Simulation summary

* Ge11Sn [P3m1, no. 156]: r2SCAN meta-GGA (remark: doubtful: it includes the strain energy of another functional's geometry) ΔHf 0.05 eV per atom
* AuInO2 [P4mm, no. 99]: DFT-LDA near-Fermi-level density of states (DOS, window half-width ≈ 0.2 eV) 0.609 states/eV per atom, average Fermi velocity 2.238 10⁵ m/s
* O6Si2Sn [C2, no. 5], at 4 GPa: GLLB-SC calculated smallest valence-to-conduction band gap at the same k-point 6.558 eV
* NiRuTaTi [F-43m, no. 216], at 2 GPa: optB86b-vdW average volume per atom 14.4 Å3/atom
* AsNbPTa [Imm2, no. 44], -1% biaxial strain in the (001) plane: GGA-PBE longest As–X distance (X = first-shell neighbor) 2.619 angstrom, (001) out-of-plane strain 1.010 %
* Cu3Ge [Pm-3m, no. 221]: DFT-LDA average volume per atom 11.9 Å3/atom
* TaW2Mo [P2/m]: MACE-MPA-0 (machine-learned potential) average volume per atom 16.5 Å3/atom
* InGa3As2Sb2 [P3m1], +0.8% biaxial strain in the (0001) plane: AM05 E_strained − E_unstrained 1.274 meV per atom, average in-plane stress (tensile positive) 0.897 GPa
* C6Si5Sn [Cm, no. 8], -3% biaxial strain in the (001) plane: GGA-PBE calculated band-gap energy 1.20 eV
* InO4ScZn [R3m, no. 160]: GGA-PBEsol conduction-band effective mass 0.26 m₀
* Al2GeO7Si [Cm, no. 8]: HSE06 hybrid DFT calculated smallest valence-to-conduction band gap at the same k-point 5.713 eV
* CuIn2 [Fm-3m, no. 225], +1.6% uniaxial strain along [001]: GGA-PBEsol (remark: without LO-TO splitting) highest-frequency Γ mode without LO–TO splitting 158 1/cm